Calculated properties

When the reaction MoCp2H2 → MoH(C5H5)2* + H* (MoCp2H2 = bis(cyclopentadienyl)dihydridomolybdenum) at a full inhibitor layer of butanethiol (bound by BuSH → C4H9S* + ½ H2; 5.9 per nm²) on Mo(110) (clean surface) (cell footprint 1.54 nm²) is calculated with rev-vdW-DF2//r2SCAN+rVV10 (remark: not checked against measurements; the inhibitors move aside, over an unknown barrier; the top may be a constrained point on the way into the layer), the ETS − E(separated reactants) is 3.52 eV and the transition-state destabilization by the inhibitor (positive if raised), inhibited minus uninhibited surface at their respective best sites is 6.43 eV. When the reaction O-H* + Hf(MeCp)2Me(OMe) → O-Hf(MeCp)2(OMe)* + CH4 (Hf(MeCp)2Me(OMe) = methoxo(methyl)bis(methylcyclopentadienyl)hafnium) at a full inhibitor layer of butylphosphonic acid (bound by BuPO3H2 + OH* → PC4H10O3* + H2O; 3.4 per nm²) on amorphous SiO2 with 4.1 OH per nm² (1.45 nm² cell) is calculated with rev-vdW-DF2//r2SCAN+rVV10 (remark: not checked against measurements; from a constrained structure, not a true saddle; one patch of a glass that a learned potential made; the slab has a lower form), the ETS − E(separated reactants) is 4.02 eV, the activation barrier relative to the adsorbed state is 4.98 eV and the transition-state destabilization by the inhibitor (positive if raised), inhibited minus uninhibited surface at their respective best sites is 4.74 eV. When the reaction Si-O + NH3 → Si-NH2 + H-O of one molecule with one Si-O bond in amorphous SiO2 with one OH group per six Si atoms (Si36O75H6 model) (arithmetic mean across 3 typical bonds) is calculated with rev-vdW-DF2 on r2SCAN+rVV10 geometries (remark: barely checked against measurements; the glass is a bond-switching model; probably about 0.2 eV too low, to judge by coupled cluster on molecules), the reaction barrier measured from the free molecule and the empty glass is 1.51 eV and the reaction barrier measured from the molecule's most stable state beside the bond is 1.74 eV. We ran rev-vdW-DF2//r2SCAN+rVV10 on the reaction [C5H7O2]* + HfCp(NMe2)3 → NMe2* + [C5H7O2]Hf(C5H5)(NMe2)2 (HfCp(NMe2)3 = (cyclopentadienyl)tris(dimethylamido)hafnium) at a full inhibitor layer of acetylacetone (enol) (bound by Hacac + NH2* → C5H7O2* + NH3; 3.4 per nm²), less one molecule per cell, on a-Si3N4 with 4.3 NH2/nm² and 4.3 NH/nm² (cell footprint 1.16 nm²) (remark: not checked against measurements; from a constrained structure, not a true saddle; its edge-sharing tetrahedra may be unusually reactive; one patch of a glass that a learned potential made; the slab has a lower form) and found that its ETS − E(separated reactants) is 3.64 eV and its activation barrier relative to the adsorbed state is 4.42 eV. We ran PBE0-D3(BJ) on r2SCAN+rVV10 geometries on the reaction B-O + NH3 → B-NH2 + H-O of one molecule with one B-O bond in BPSG with an atomic ratio B:P:Si = 3:2:14 (modeled as Si28B6P4O75) (for one 1.35 Å bond taken as typical, with O (linking 1 B and 1 Si at 149°) displaced from the attacked B (3-fold coordinated by O)) (remark: barely checked against measurements; the glass is a bond-switching model; probably about 0.2 eV too low, to judge by coupled cluster on molecules) and found that its reaction barrier measured from the free molecule and the empty glass is 1.03 eV. We ran ωB97M-V//r2SCAN+rVV10 on the reaction O-[C5H13O2Si]* + MoO2Cl2 → O-MoOCl2(O[C5H13O2Si])* at a full inhibitor layer of trimethoxy(propyl)silane (bound by Si(nPr)(OMe)3 + H* → SiC5H13O2* + CH4O; 2.0 per nm²), less one molecule per cell, on amorphous TiO2 with 4.1 OH per nm² (1.46 nm² cell) (remark: not checked against measurements; from a constrained structure, not a true saddle; one patch of a glass that a learned potential made) and found that its ETS − E(separated reactants) is -0.22 eV and its activation barrier relative to the adsorbed state is 1.08 eV. We ran r2SCAN+rVV10 on the reaction [I]* + Hf(NMe2)4 → NMe2* + [I]Hf(NMe2)3 (Hf(NMe2)4 = tetrakis(dimethylamido)hafnium) at a full inhibitor layer of iodoethane (bound by EtI → C2H5* + I*; 1.7 per nm²) on amorphous HfO2 with 6.7 OH per nm² (1.19 nm² cell) (remark: not checked against measurements; from a constrained structure, not a true saddle; one patch of a glass that a learned potential made; the constraint may raise the top) and found that its ETS − E(separated reactants) is -0.50 eV. When the reaction [I]* + HfCp(NMe2)3 → NMe2* + [I]Hf(C5H5)(NMe2)2 (HfCp(NMe2)3 = (cyclopentadienyl)tris(dimethylamido)hafnium) at a full inhibitor layer of iodoethane (bound by EtI → C2H5* + I*; 2.7 per nm²) on Cu(111) (clean surface) (cell footprint 1.48 nm²) is calculated with rev-vdW-DF2//r2SCAN+rVV10 (remark: not checked against measurements; from a constrained structure, not a true saddle), the ETS − E(separated reactants) is 1.35 eV and the activation barrier relative to the adsorbed state is 2.04 eV. We ran r2SCAN+rVV10 on the reaction MoCl5 → MoCl4* + Cl* at a full inhibitor layer of methanesulfonic acid (bound by MeSO3H → CH3SO3* + ½ H2; 6.1 per nm²) on bare W(110) (1.48 nm² cell) (remark: not checked against measurements; from a constrained structure, not a true saddle) and found that its ETS − E(separated reactants) is 2.50 eV and its transition-state destabilization by the inhibitor (positive if raised), inhibited minus uninhibited surface at their respective best sites is 9.26 eV. We ran r2SCAN+rVV10 on the reaction Hf(MeCp)2Me(OMe) → C14H19HfO* + H* (by C-H scission; Hf(MeCp)2Me(OMe) = methoxo(methyl)bis(methylcyclopentadienyl)hafnium) at a full inhibitor layer of butylphosphonic acid (bound by BuPO3H2 → PC4H10O3* + ½ H2; 5.7 per nm²) on bare Ru(0001) (1.57 nm² cell) (remark: not checked against measurements; a surface atom is drawn up, over an unknown barrier; from a constrained structure, not a true saddle; the reference layer relaxed to a lower form) and found that its ETS − E(separated reactants) is 7.40 eV, its activation barrier relative to the adsorbed state is 8.07 eV and its transition-state destabilization by the inhibitor (positive if raised), inhibited minus uninhibited surface at their respective best sites is 9.73 eV. When the reaction Ru(EtCp)2 → C14H17Ru* + H* (by C-H scission; Ru(EtCp)2 = bis(ethylcyclopentadienyl)ruthenium) on bare Co(0001) (0.84 nm² cell) is calculated with optB88-vdW//r2SCAN+rVV10 (remark: r2SCAN+rVV10 missed its lab check on barriers; crowded by its periodic images; the saddle may be that of another motion), the ETS − E(separated reactants) is -0.45 eV. When the reaction Si-CH3 + H2 → Si-H + CH4 of one molecule with one Si-CH3 bond in organosilicate glass (SiCOH) with two methyl groups to three Si (modelled as Si27C18O45H54) (at one 1.84 Å bond picked for a low product, with the attacked Si bonded to 3 O and 1 C, and the leaving C to 3 H and 1 Si at angles of 107°, 112° and 113° to the bond) is calculated with r2SCAN+rVV10 (remark: barely checked against measurements; the glass is a bond-switching model; other bonds change too; probably about 0.2 eV too low, to judge by coupled cluster on molecules), the reaction barrier measured from the free molecule and the empty glass is 2.98 eV and the reaction barrier measured from the molecule's most stable state beside the bond is 2.97 eV. We ran optB88-vdW//r2SCAN+rVV10 on the reaction RuCp2 → C10H9Ru* + H* (by C-H scission, with the H going to the surface's N; RuCp2 = bis(cyclopentadienyl)ruthenium) at a full inhibitor layer of butanal (bound by butanal → C4H7O* + ½ H2; 5.6 per nm²) on clean TiN (100) facet (cell footprint 1.78 nm²) (remark: not checked against measurements; a spectator ligand has slipped on or left its metal; an unconfirmed saddle; the inhibitors move aside, over an unknown barrier) and found that its ETS − E(separated reactants) is 2.81 eV, its activation barrier relative to the adsorbed state is 3.59 eV and its transition-state destabilization by the inhibitor (positive if raised), inhibited minus uninhibited surface at their respective best sites is 2.51 eV. We ran optB88-vdW//r2SCAN+rVV10 on the reaction O-H* + Mo(MeCp)(CO)2(NO) → O-Mo(CO)2(NO)* + MeCpH (Mo(MeCp)(CO)2(NO) = dicarbonyl(methylcyclopentadienyl)(nitrosyl)molybdenum) at a full inhibitor layer of bis(dimethylamino)dimethylsilane (bound by SiMe2(NMe2)2 + H* → SiC4H12N* + C2H7N; 1.8 per nm²), less one molecule per cell, on amorphous Al2O3 surface with an OH density of 7.2 nm⁻² (cell footprint 1.11 nm²) (remark: not checked against measurements; one patch of a glass that a learned potential made; the slab has a lower form) and found that its ETS − E(separated reactants) is 0.24 eV, its activation barrier relative to the adsorbed state is 1.45 eV, its transition-state destabilization by the inhibitor (positive if raised), inhibited minus uninhibited surface at their respective best sites is 0.24 eV, its ΔE, separated reactants → adsorbed products is -0.12 eV and its reaction energy including product desorption, relative to the separated reactants is 0.50 eV. When the reaction Si-O + HF → Si-F + H-O of one molecule with one Si-O bond in glassy phosphosilicate network of composition Si32P4O74 with 0.125 P atoms per Si (at a typical Si–O–Si linkage of 148°, breaking bond 1.62 Å, target Si bonded to 4 O, leaving O to 2 Si) is calculated with r2SCAN+rVV10 (remark: barely checked against measurements; the glass is a bond-switching model; probably about 0.2 eV too low, to judge by coupled cluster on molecules), the reaction barrier measured from the free molecule and the empty glass is 1.05 eV and the reaction barrier measured from the molecule's most stable state beside the bond is 1.41 eV. We ran r2SCAN+rVV10 on the reaction Ru(tmm)(CO)3 → C7H5O3Ru* + H* (by C-H scission; Ru(tmm)(CO)3 = tricarbonyl(trimethylenemethane)ruthenium) at a full inhibitor layer of butanethiol (bound by BuSH → C4H9S* + ½ H2; 5.4 per nm²) on Pt(111) (clean surface) (cell footprint 1.67 nm²) (remark: not checked against measurements; a surface atom is drawn up, over an unknown barrier; from a constrained structure, not a true saddle) and found that its ETS − E(separated reactants) is 3.87 eV, its activation barrier relative to the adsorbed state is 4.30 eV and its transition-state destabilization by the inhibitor (positive if raised), inhibited minus uninhibited surface at their respective best sites is 6.90 eV. We ran rev-vdW-DF2 on r2SCAN+rVV10 geometries on the reaction Si-N + H2S → Si-SH + H-N of one molecule with one Si-N bond in a-SiCN:H (39 at.% H, Si36N22C28H54) (a single bond of length 1.71 Å selected for low TS energy, target Si bound to 4 N, departing N bound to 1 H plus 2 Si at 112° and 127° from the bond) (remark: barely checked against measurements; the glass is a bond-switching model; probably about 0.2 eV too low, to judge by coupled cluster on molecules; the attacked bond doesn't fully break; a higher saddle may lie on the way; the product is barely a minimum) and found that its reaction barrier measured from the free molecule and the empty glass is 0.17 eV and its reaction barrier measured from the molecule's most stable state beside the bond is 0.55 eV. When the reaction SiH2(g) + H* → SiH3* (insertion in a surface bond) at a surface Ga atom on H-covered GaN(0001) surface (θ(H) = 3/4, in-plane cell area 1.05 nm²) is calculated with RPBE//r2SCAN+rVV10 (remark: not checked against measurements; a structure isn't fully relaxed), the saddle-point energy relative to the separated reactants is -0.75 eV. We ran r2SCAN+rVV10 on the reaction Si-N + HBr → Si-Br + H-N of one molecule with one Si-N bond in amorphous Si2N2O (at one 1.73 Å bond picked for a low transition state, with the attacked Si bonded to 1 O and 3 N, and the leaving N to 3 Si at angles of 93° and 156° to the bond) (remark: barely checked against measurements; a learned potential made the glass; probably about 0.2 eV too low, to judge by coupled cluster on molecules; the highest of 2 saddles; the attacked bond doesn't fully break; a higher saddle may lie on the way) and found that its reaction barrier measured from the free molecule and the empty glass is 1.11 eV and its reaction barrier measured from the molecule's most stable state beside the bond is 0.49 eV.